Calculated properties

HSE06 on r2SCAN geometries gives an O atom (bonded to 2 Ga and 1 Zn; 3.45 Å from the defect) at an O vacancy (charge +2; the missing O was bonded to 2 In and 1 Ga; nearest metals In at 2.4 Å, In at 2.5 Å, Ga at 2.9 Å, Ga at 3.0 Å and Zn at 3.1 Å) in reduced-density amorphous InGaZnO₄ (ρ = 5.53 g cm⁻³) (remark: such values missed their lab check; a learned potential made the glass) a C_Q(¹⁷O) of -5.35 MHz.